Simulation summary

Na<sub>10</sub>Ni<sub>7</sub>Al<sub>12</sub>O<sub>36</sub> (sodium nickel aluminum oxide) (space group C2, #5) by DFT-r2SCAN (remark: the magnetic order is undecided) → total magnetic moment per atom 0.03 μB/atom
Ni<sub>2</sub>Ge<sub>3</sub>O<sub>6</sub>(CO<sub>3</sub>)<sub>2</sub> (space group C2/m, #12) by DFT-HSE06 → total magnetic moment per atom 0.00 μB/atom
TiGeSb<sub>2</sub>S<sub>6</sub> (11-26) surface (space group P6<sub>3</sub>22, #182) by r²SCAN+rVV10 (remark: perhaps lowered by a distortion) → γ<sub>surf</sub> 0.25 J/m²
La<sub>3</sub>AgO<sub>5</sub> (lanthanum silver oxide) (space group R3m, #160) by DFT-r2SCAN → mean atomic volume 18.1 Å^3/atom
CeTiGe<sub>2</sub> (cerium titanium germanide) (space group Cmcm, #63) by DFT-r2SCAN (remark: the magnetic order is undecided) → total magnetic moment per atom 0.15 μB/atom
Na4CdOF4 (space group I4/mmm) by DFT-r2SCAN → total magnetic moment per atom 0.00 μB/atom
CuNbO<sub>3</sub> (copper niobium oxide) (space group P2, #3), NM calculation by DFT-r2SCAN → formation enthalpy -2.15 eV per atom
W<sub>6</sub>B (tungsten boride) (space group Fmmm, #69) by DFT-r2SCAN → formation enthalpy 0.08 eV per atom
MgRu<sub>2</sub>Te<sub>5</sub> (magnesium ruthenium telluride) (space group P2<sub>1</sub>/c, #14), NM calculation by DFT-r2SCAN → ρ<sub>calc</sub> 7.25 g/cc, cohesive energy E<sub>c</sub> 3.68 eV per atom
Sc3B (space group Pnma) by DFT-r2SCAN → total magnetic moment per atom 0.49 μB/atom
Cu6Sn (space group P-3) by DFT-r2SCAN → mean atomic volume 13.7 Å^3/atom
Mg<sub>6</sub>As (magnesium arsenide) (space group R-3, #148) by DFT-r2SCAN → total magnetic moment per atom 0.00 μB/atom